DFT results

Sc2Cu2In [P4/mbm] by PET-MAD-S 1.6 (machine-learned potential) => formation enthalpy -0.43 eV per atom
PbZn2Se2Te [P3m1] by GGA-PBEsol => formation enthalpy -0.39 eV per atom
Ag3HfCl7 [Cm] by GGA-PBEsol => formation enthalpy -1.06 eV per atom
PbBiSe2F [P4/nmm] by AM05 (remark: doubtful: it includes the strain energy of another functional's geometry) => formation enthalpy -1.00 eV per atom
Hf2VTe6 [C2/m] by rVV10 => formation enthalpy -0.55 eV per atom
W5Ta [P4/mmm] by r2SCAN meta-GGA => formation enthalpy -0.07 eV per atom
MgScPt2Ga2 [P-3m1] by r2SCAN-L => formation enthalpy -0.86 eV per atom
PbZn5Te6 [P3m1] by GGA-PBEsol => formation enthalpy -0.33 eV per atom